Task: estimate the PBE result for HoFe4P2 [P42/mnm].
Answer: unit-cell edge length a 7.006 angstrom and unit-cell edge length c 3.600 angstrom

Task: estimate the PBE result for B3CMnTm [Pbam].
Answer: atomic volume 9.0 Å³/atom

Experimentally, MgO3Ti (geikielite, R-3) has a band gap of 3.7 eV.
Task: estimate the HSE06 result for MgO3Ti [C2/m].
Answer: calculated band gap Eg 4.50 eV

Q: What does PBE give for O2SnZn [P-4m2] (remark: doubtful: the cell is unstable against strain in DFT)?
A: The elastic tensor component C11 is 117.2 GPa, the elastic tensor component C12 is 57.46 GPa, the elastic tensor component C13 is 83.21 GPa, the elastic tensor component C33 is 120.2 GPa and the elastic tensor component C44 is -127.6 GPa.

Task: estimate the MACE-MPA-0 (machine-learned potential) result for SnGe5 [P3m1] (at 6 GPa).
Answer: atomic volume 23.4 Å³/atom

Task: estimate the rSCAN result for Al4AsP3 [I-42m] (+1% biaxial strain in the (001) plane).
Answer: directional harmonic mean hole mass ⟨1/mh*⟩⁻¹ 0.357 m_e, strain-induced change in total energy 1.697 meV per atom and mean in-plane stress (negative in compression) 1.309 GPa

Task: estimate the PBEsol result for HfW2MoO8 [P2/m].
Answer: ΔEf -2.29 eV/atom

Q: What does MACE-MPA-0 (machine-learned potential) give for Ge5Si4Sn [Imm2] (remark: without LO-TO splitting)?
A: The maximum zone-center phonon frequency (no LO-TO splitting) is 308 cm^-1.

Q: What does PBE0@PBE give for CdO6Sn2Zn [R3] (+0.75% biaxial strain in the (10-10) plane)?
A: The calculated lowest direct bandgap is 3.828 eV.

Task: estimate the GFN1-xTB (tight binding) result for zinc-blende GeSi [F-43m] (+0.5% biaxial strain in the (001) plane).
Answer: calculated lowest direct bandgap 1.845 eV

Task: estimate the PBEsol result for Mg2O3Zn [Pmmm].
Answer: lowest optical phonon frequency at Γ (imaginary shown as negative) 122.5 cm^-1, average ε∞ 3.836 and directionally averaged long-wavelength refractive index 1.959

Task: estimate the PBEsol result for GeHfRh [P-62m] (at 8 GPa).
Answer: atomic volume 15.4 Å³/atom